Q: What does r²SCAN molecular dynamics give for the recoil ejection of P from the surface of clean GaP(110) surface (kick along the outward normal to the P atom, which has 4 P-Ga bonds to the surface and lies 2.13 Å below the highest atom, 1.25 nm² cell at 0 K) (remark: not checked against measurements)?
A: The estimated kinetic energy remaining in the outward motion of P once free of the surface, given a recoil of 11.29 eV is 0.75 eV, the estimated kinetic energy remaining in the outward motion of P once free of the surface, given a recoil of 11.62 eV is 1.58 eV and the estimated kinetic energy remaining in the outward motion of P once free of the surface, given a recoil of 12.99 eV is 3.87 eV.